First-principles data

Ni2MnGa (I4/mmm) | DFT (r2SCAN) | net spin moment 1.10 μ_B/atom [expt.: Ni2MnGa (L21, Fm-3m): saturation moment per atom 1.04 μB (spontaneous magnetisation at 4.2 or 5 K)]
Y$_5$Si$_3$ (Fmmm, #69), germanium atom occupying a silicon lattice site (10-fold site), 1 in 12 | DFT (r2SCAN) | substitutional energy -0.42 eV
TaRh$_2$Al (P4/mmm, #123) | hybrid DFT (HSE06) (remark: doubtful: it includes the strain energy of another functional's geometry) | formation energy from the elements -1.01 eV/atom
ordered Hg$_{0.5}$Zn$_{0.5}$Te (P2, #3), cadmium atom occupying a zinc lattice site (site 2 of 2), 1 in 6 | DFT (r2SCAN) | calculated widest DOS gap near the Fermi level E$_F$ 0.486 eV | calculated gap between the highest occupied and lowest unoccupied levels 0.486 eV